## As2S2Se (P21/c, no. 14)
the single-layer tool (HSE06, on r2SCAN+D4's structure) results
Eg (HSE06, freestanding monolayer): 2.94 eV

## rhombohedral Bi2Te3
the single-layer tool (HSE06, on r2SCAN+rVV10's structure) results
Eg (HSE06, freestanding monolayer): 1.49 eV

## Y2Te2Se (R-3m)
the single-layer tool (HSE06, on r2SCAN+rVV10's structure) results
Eg (HSE06, freestanding monolayer): 1.64 eV

## InGeTe (R-3m), orbitals: Ge In Te
the single-layer tool (HSE06, on r2SCAN+rVV10's structure) results
Eg (HSE06, freestanding monolayer): 0.76 eV